Computed values

Calculations on a Cl atom (bonded to Al; accepting an H bond from O; one of 2 alike) of intact adsorbed AlCl3 on α-cristobalite SiO2(101) surface with 4.9 single silanol groups per nm² (areal coverage of 0.61 per square nanometer) with HSE06 ΔSCF on r2SCAN+rVV10 geometries (remark: its lab check passed, but had no case like this) yield a core-level Cl 2p3/2 binding energy (from the vacuum level of the adsorbate-free surface, calibrated to one measured line) of 205.01 eV.
With harmonic transition-state theory on rev-vdW-DF2, we obtain for the reaction BH3* + F* → BH2* + HF* on the Mo(110) surface (remark: this method missed its lab check on barriers) a log10 of the forward rate constant in s⁻¹ (200 °C, per site at unit coverages) of -3.2, a log10 of the forward rate constant in s⁻¹ (300 °C, per site at unit coverages) of -0.1, a log10 of the forward rate constant in s⁻¹ (400 °C, per site at unit coverages) of 2.1 and a log10 of the backward rate constant in s⁻¹ (300 °C, per site at unit coverages) of 10.8.
With r²SCAN, we obtain for interstitial C near the SiO2/4H-SiC interfaces on both polar faces (1.0 Å into the amorphous SiO2 from interface 1, the Si face, (0001), of 4H-SiC against SiO2, bonded to 1 H + 1 O + 1 Si at charge +2, bonded to 1 O + 3 Si at charge -2, Fermi level at the VBM of 4H-SiC, against graphite) (remark: one site in one model; includes a wider rearrangement of the stack; not checked against measurements) a formation energy (charge -1) of 6.73 eV.
Calculations on the dissociation of [Bi(OH)2(H2O)4]⁺ into [Bi(OH)3(H2O)], 2 H2O and H⁺ in aqueous solution with PBE0-D3(BJ)/SMD//B3LYP-D4 with 12 explicit outer waters (remark: the same calculation in ωB97M-V/SMD missed its lab check; the method's mean absolute error on like measurements is 2.2 log units) yield a pKa at 25 °C of 4.8.
With PW6B95-D3(BJ)//ωB97X-D3(BJ), we obtain for the reactant complex of the gas-phase reaction Ru(acac)2(CO) + SiH3OH → RuH(OSiH3)(acac)2(CO) (singlet; second reactant: a molecular model of a lone silanol, in its smallest model; surface modeled: silica; acac: acetylacetonate) (remark: not checked against measurements) an enthalpy at 298 K relative to the separated reactants of -90.6 kJ/mol.
Calculations on F-modified m-HfO2(001) with 7.6 nm⁻² bridge-bonded F, after 2:1 F-for-O substitution of 5.7 O nm⁻² (surface unit cell of 1.05 nm²) with r2SCAN+rVV10 (remark: the starting surface has a lower form) yield a mean Bader charge (added F bonded to 1 Hf) of -0.67 e and a mean F-Hf bond length (added F bonded to 1 Hf) of 1.886 Å.
Calculations on an ordered alloy with As on 1 of 32 Si sites in Si (space group Fd-3m) (neutral Si31As cell of symmetry I-43m, in tension along [111], other stresses relaxed) with r²SCAN (remark: run without spin, though a magnetic state lies lower at the highest stress) yield a transverse strain (along [1-10], at 1% tensile strain) of -0.2 %, a transverse strain (along [1-10], at 2.5% tensile strain) of -0.5 %, a transverse strain (along [1-10], at 5% tensile strain) of -0.9 %, a transverse strain (along [1-10], at 7.5% tensile strain) of -1.2 %, a transverse strain (along [1-10], at 10% tensile strain) of -1.4 % and a transverse strain (along [1-10], at 12.5% tensile strain) of -1.6 %.
With rev-vdW-DF2, we obtain for CH3 adsorbed on Al-terminated θ-CuAl2(001) precovered with 6.8 CH3 per nm² (1.46 nm² cell) (remark: the surface itself rearranges) a shortest bond from adsorbate C to surface Al of 2.00 Å and a longest C-H bond length within the adsorbate of 1.10 Å.
With r2SCAN ΔSCF, we obtain for an O atom (neighbours Ga at 1.81 Å (which has 4 O), Ga at 1.82 Å (4 O), Zn at 2.00 Å (4 O); 2.37 Å from the defect) at an O vacancy (charge +2; the missing O was bonded to 1 In, 1 Ga and 1 Zn; nearest metals Zn at 2.0 Å, In at 2.3 Å, Ga at 2.5 Å, Zn at 3.1 Å and In at 3.3 Å) in a-InGaZnO4 cooled at a rate of 270 × 10¹² K/s (remark: not checked against measurements; a learned potential made the glass; without the cell's charged background, about 0.2 eV higher per unit of positive charge) a core-level O 1s binding-energy shift (relative to its element's mean in the defect-free film) of 1.03 eV.
With rev-vdW-DF2, we obtain for 2L α-In2Se3 (tetrahedral sides outward, AbBcA/BaCcB → AbBcA/CbAaC sliding) (0.5 GPa out-of-plane compression, bottom-to-top site notation, anions capitalized) (remark: the same calculation in r2SCAN+rVV10 missed its lab check; a layer's own planes slip at some shifts, so it may keep its form only by symmetry; sensitive to the choice of valence shells) a width of a shear domain wall (Frenkel-Kontorova model) of 2.87 nm.
Calculations on the gas-phase dissociative ionization e⁻ + SnMe3(NC4H8) → SnMe3 + NC4H8⁺ (rearranged) + 2 e⁻ (ligand: pyrrolidino) with ωB97M-V//ωB97X-D3(BJ) (remark: not checked against measurements) yield a thermochemical threshold energy at 0 K of 7.88 eV.
Calculations on the gas-phase dissociative electron attachment e⁻ + CuCl → Cu⁻ + Cl with PBE0-D3(BJ)//ωB97X-D3(BJ) (remark: not checked against measurements) yield a thermochemical threshold energy at 0 K of 2.53 eV.
With rev-vdW-DF2, we obtain for the reaction SiH3Cl* → SiH3* + Cl* on Mo/Si-terminated tetragonal MoSi2(110) (remark: this method missed its lab check; it probably has a faster way to split) an activation barrier from the adsorbed reactant of 0.12 eV and an energy of the transition state relative to the gas-phase reactant of -1.49 eV.
Calculations on a surface O atom (bonded to 3 Al, and to Ta of the adsorbate; 1.7 Å below the adsorbate-free surface's top heavy atom) beside intact adsorbed TaF5 on a-Al2O3 with OH coverage of 7.2 nm⁻² (areal coverage of 0.90 per square nanometer) with r2SCAN on r2SCAN+rVV10 geometries (remark: one small patch, and a learned potential made the glass; the surface is metastable, as it has a lower form; a bond of the surface opens) yield a Bader charge of O (ground state) of -1.56 e and a Bader charge of O (with the core hole, counting its charge) of -0.92 e.
With scalar-relativistic LDA, we obtain for an isolated pair of neutral He and Ta atoms (lowest electronic state found, relative to the separate atoms) (remark: not checked against measurements) an interaction energy (0.1 Å apart) of 9052.7 eV, an interaction energy (0.125 Å apart) of 6195.8 eV, an interaction energy (0.15 Å apart) of 4437.2 eV, an interaction energy (0.2 Å apart) of 2464.4 eV, an interaction energy (0.25 Å apart) of 1491.0 eV and an interaction energy (0.3 Å apart) of 969.4 eV.
Calculations on the gas-phase dissociative ionization e⁻ + MgH(OEt) → Mg(OEt) + H⁺ + 2 e⁻ with B2GP-PLYP-D3(BJ)//ωB97X-D3(BJ) (remark: not checked against measurements) yield a thermochemical threshold energy at 0 K of 16.44 eV.